{"formula": "Ce6UO12", "sg": "R-3", "case": "elements: metals", "xc": "r2SCAN meta-GGA", "energy of the cheapest swap of two unlike atoms [eV]": 0.75}
{"formula": "Cd9Hg9S16Te4Zn2", "sg": "P2", "xc": "r²SCAN+rVV10", "magnetic moment [μB per atom]": 0.00}
{"formula": "AgGaOS", "sg": "P21/c", "xc": "r2SCAN meta-GGA", "electronic permittivity by r2SCAN": 5.39}
{"formula": "CdCl12H8N2S14W6", "sg": "R-3", "xc": "HSE06+D3", "magnetic moment [μB per atom]": 0.00}
{"formula": "CaY2V2Si3O12", "sg": "I41/acd", "xc": "r2SCAN meta-GGA", "bulk modulus [GPa]": 164}
{"formula": "(310)-oriented BFe surface", "sg": "Pnma", "xc": "r2SCAN meta-GGA", "surface energy [J/m²]": 2.40}
{"formula": "La3GdW6O24", "sg": "C2", "xc": "r2SCAN meta-GGA", "calculated band gap [eV]": 3.91}
{"formula": "PSiZr", "sg": "P4/nmm", "xc": "r2SCAN meta-GGA", "bulk modulus [GPa]": 134}
{"formula": "PbCoMnF6", "sg": "R3", "case": "ion: F, by: vacancy, directions: 3", "xc": "HSE06 (on a learned potential's structures, which DFT didn't relax again where its forces were small, with any size correction from that potential's own relaxations, and in HSE06's lattice)", "migration barrier for F by vacancies in all three directions, by HSE06 [eV]": 0.31}
{"formula": "(101)-oriented chalcopyrite-type GeP2Zn surface", "xc": "r²SCAN+rVV10", "surface energy [J/m²]": 1.09}
{"formula": "NaPt", "sg": "R-3m", "xc": "r2SCAN meta-GGA", "shear modulus [GPa]": 41, "Young's modulus [GPa]": 109}
{"formula": "(10-12)-oriented As2HgO6 surface", "sg": "P-31m", "xc": "r²SCAN+rVV10", "ionization energy [eV]": 7.62}